Na13Zn4As3 (R3m, rhombohedral); GGA-PBE; E_f: -0.23 eV atom⁻¹